Na2MnH9 (P-62m) | r²SCAN | ΔE(VB1–VB2) 0.07 eV
ordered CuGa0.5Al0.5SeS (C2, no. 5) | r²SCAN | ΔE(VB1–VB2) 0.03 eV
AgTe3I (Pmna, no. 53) | r2SCAN+rVV10 | ΔE(VB1–VB2) 0.00 eV
Rb3Ca2Cl2F5 (I4/mmm, no. 139) | r²SCAN | ΔE(VB1–VB2) 0.00 eV
LaGa3(BO3)4 (R32, no. 155) | r²SCAN | ΔE(VB1–VB2) 0.29 eV
TlPmGeCl6 (P-31c, no. 163) | r2SCAN+rVV10 | ΔE(VB1–VB2) 0.26 eV
ThNH (F-43m, no. 216) | r²SCAN | ΔE(VB1–VB2) 0.26 eV
Cs2YCuBr6 (Fm-3m) | r2SCAN+rVV10 | ΔE(VB1–VB2) 0.00 eV
RbKCaH4 (rubidium potassium calcium hydride) (I4mm, no. 107) | r²SCAN | ΔE(VB1–VB2) 0.12 eV
PbHgF4 (I4/mcm) | r²SCAN | ΔE(VB1–VB2) 0.14 eV
C8H16N2O4 (P21, no. 4) | r2SCAN+rVV10 | ΔE(VB1–VB2) 0.00 eV
C7H9AgF4O4S2 (P-1, no. 2) | r2SCAN+rVV10 | ΔE(VB1–VB2) 0.29 eV
C15H14N2OS2 (P-1, no. 2) | r2SCAN+rVV10 | ΔE(VB1–VB2) 0.12 eV
NaCuTiO3 (Pnma) | r²SCAN | ΔE(VB1–VB2) 0.00 eV
melilite-type barium magnesium disilicate | r²SCAN | ΔE(VB1–VB2) 0.00 eV
BaBiO2I (Cmcm) | r²SCAN | ΔE(VB1–VB2) 0.39 eV
Ba2Mg2Sb3 (barium magnesium antimonide) (C2/m, no. 12) | r2SCAN+rVV10 | ΔE(VB1–VB2) 0.33 eV
C9H15NOS (P-1, no. 2) | r2SCAN+rVV10 | ΔE(VB1–VB2) 0.08 eV
CsZnGaBr4 (P21/m) | r2SCAN+rVV10 | ΔE(VB1–VB2) 0.19 eV
SrCaMgSbP (Cmc21, no. 36) | r2SCAN+rVV10 | ΔE(VB1–VB2) 0.19 eV
Rb3YF6 (Fm-3m) | r²SCAN | ΔE(VB1–VB2) 0.00 eV
AcRe2O8Br (C2/m, no. 12) | r²SCAN | ΔE(VB1–VB2) 0.02 eV
C8H12I2 (C2/c) | r2SCAN+rVV10 | ΔE(VB1–VB2) 0.00 eV
BiTiBO5 (C2/c, no. 15) | r²SCAN | ΔE(VB1–VB2) 0.82 eV